DFT results

Zr4Al3C6 (P6_3/mmc, no. 194), -3% axial strain in the [0001] direction; r²SCAN; average strain perpendicular to the loading direction: 0.572 %